First-principles data

Compound & Symmetry & Functional & Result \\
\hline
C$_{20}$H$_{32}$O$_6$ & C2, no. 5 & r2SCAN+rVV10 shifted to the HSE06 gap & refractive index (589 nm, nearly ⊥ bc plane) 1.55; RI at 589 nm (along b) 1.60; refractive index n for 589 nm light polarised at 8° to the c axis 1.69 \\
ZnMnCr$_2$F$_8$ & C2/m, no. 12 & r2SCAN+U shifted to the HSE06 gap & RI at 589 nm (along b) 1.53; index of refraction at 589 nm along a principal axis tilted 29° from a 1.55; refractive index n for 589 nm light polarised at 24° to the c axis 1.58 \\
PuLa2N4 & No. 55 & r2SCAN shifted to the HSE06 gap & refractive index along the a axis at 589 nm 3.23; RI at 589 nm (along b) 3.25; refractive index at 589 nm for light polarized along c 1.08 \\
NaCeClF$_4$ & C2/m, no. 12 & r2SCAN shifted to the HSE06 gap & RI at 589 nm (along b) 1.61; refractive index n for 589 nm light polarised at 36° to the c axis 1.81; index of refraction at 589 nm along a principal axis tilted 47° from a 2.16 \\
C$_9$H$_{11}$N$_3$O$_2$S & P-1, no. 2 & r2SCAN+rVV10 shifted to the HSE06 gap & refractive index at 589 nm in a direction 38° from the b axis 1.56; refractive index n for 589 nm light polarised at 37° to the c axis 1.98; refractive index at 589 nm in a direction 53° from the b axis 2.53 \\
Ga$_2$V$_4$O$_9$ & C2/c, no. 15 & r2SCAN+U shifted to the HSE06 gap & refractive index along the a axis at 589 nm 2.26; refractive index at 589 nm for light polarized along c 2.33; RI at 589 nm (along b) 2.51 \\
ordered Rb$_{0.5}$Li$_{0.5}$AgTe & C2/m, no. 12 & r2SCAN+rVV10 shifted to the HSE06 gap & index of refraction at 589 nm along a principal axis tilted 34° from a 2.84; RI at 589 nm (along b) 2.90; refractive index n for 589 nm light polarised at 11° to the c axis 3.40 \\
RbSrInCl6 & P-31c & r2SCAN+rVV10 shifted to the HSE06 gap & n$_o$(589 nm) 1.66; refractive index at 589 nm for light polarized along c 1.65 \\
Na$_4$LiV$_3$O$_8$ & C2/m, no. 12 & r2SCAN+U shifted to the HSE06 gap & refractive index at 589 nm normal to the ab plane 1.98; refractive index at 589 nm in a direction 5° from the b axis 2.30; index of refraction at 589 nm along a principal axis tilted 5° from a 2.76 \\
LiScPu2O8 & Cmmm & r2SCAN shifted to the HSE06 gap & refractive index along the a axis at 589 nm 2.46; RI at 589 nm (along b) 2.10; refractive index at 589 nm for light polarized along c 4.35 \\
Rb6ZnCoO5 & Cm & r2SCAN+U shifted to the HSE06 gap & refractive index n for 589 nm light polarised at 35° to the c axis 1.79; RI at 589 nm (along b) 1.84; index of refraction at 589 nm along a principal axis tilted 39° from a 1.87 \\
KMnHP$_3$O$_{10}$ & P-1, no. 2 & r2SCAN+U shifted to the HSE06 gap & refractive index at 589 nm in a direction 28° from the b axis 1.58; index of refraction at 589 nm along a principal axis tilted 48° from a 1.65; refractive index n for 589 nm light polarised at 24° to the c axis 1.72 \\
Na$_3$LiPu$_3$S$_8$ & R-3m, no. 166 & r2SCAN shifted to the HSE06 gap & n$_o$(589 nm) 2.73; refractive index at 589 nm for light polarized along c 2.49 \\
C$_7$H$_8$N$_2$O$_2$ & Cc, no. 9 & r2SCAN+rVV10 shifted to the HSE06 gap & refractive index n for 589 nm light polarised at 22° to the c axis 1.55; RI at 589 nm (along b) 2.10; index of refraction at 589 nm along a principal axis tilted 19° from a 3.10 \\
Rb$_2$Ni$_3$S$_4$ & Fmmm, no. 69 & r2SCAN shifted to the HSE06 gap & refractive index along the a axis at 589 nm 2.66; RI at 589 nm (along b) 2.65; refractive index at 589 nm for light polarized along c 2.49 \\
C6HOF5 & P21/c & r2SCAN+rVV10 shifted to the HSE06 gap & refractive index n for 589 nm light polarised at 22° to the c axis 1.57; RI at 589 nm (along b) 1.66; index of refraction at 589 nm along a principal axis tilted 36° from a 1.84 \\
Sn$_4$SiSe$_6$ & Cc, no. 9 & r2SCAN+rVV10 shifted to the HSE06 gap & index of refraction at 589 nm along a principal axis tilted 18° from a 4.06; RI at 589 nm (along b) 3.52; refractive index n for 589 nm light polarised at 51° to the c axis 3.87 \\
Li$_6$V$_5$O$_{12}$ & P1, no. 1 & r2SCAN+U shifted to the HSE06 gap & refractive index n for 589 nm light polarised at 46° to the c axis 1.97; refractive index n for 589 nm light polarised at 45° to the c axis 2.43; index of refraction at 589 nm along a principal axis tilted 27° from a 3.09 \\
Li2CuBr2Cl & Cmc21 & r2SCAN shifted to the HSE06 gap & refractive index along the a axis at 589 nm 1.77; RI at 589 nm (along b) 1.76; refractive index at 589 nm for light polarized along c 1.77 \\
Ba3Rh(BO3)3 & R-3 & r2SCAN shifted to the HSE06 gap & n$_o$(589 nm) 1.88; refractive index at 589 nm for light polarized along c 1.97 \\
starovaite (KCu$_5$V$_3$O$_{13}$) & - & r2SCAN shifted to the HSE06 gap & refractive index n for 589 nm light polarised at 26° to the c axis 2.16; index of refraction at 589 nm along a principal axis tilted 25° from a 2.24; refractive index at 589 nm in a direction 17° from the b axis 2.30 \\
CuZn$_2$TeO$_6$ & P2$_1$/c, no. 14 & r2SCAN shifted to the HSE06 gap & refractive index n for 589 nm light polarised at 8° to the c axis 1.98; refractive index (589 nm, nearly ⊥ bc plane) 2.12; RI at 589 nm (along b) 2.13 \\
KTeS$_3$ & P-1, no. 2 & r2SCAN+rVV10 shifted to the HSE06 gap & n(589 nm, E nearly ⊥ ac) 2.34; index of refraction at 589 nm along a principal axis tilted 29° from a 2.83; refractive index n for 589 nm light polarised at 47° to the c axis 3.24 \\
Pd2SBr2 & I41/amd & r2SCAN+rVV10 shifted to the HSE06 gap & n$_o$(589 nm) 2.67; refractive index at 589 nm for light polarized along c 3.35 \\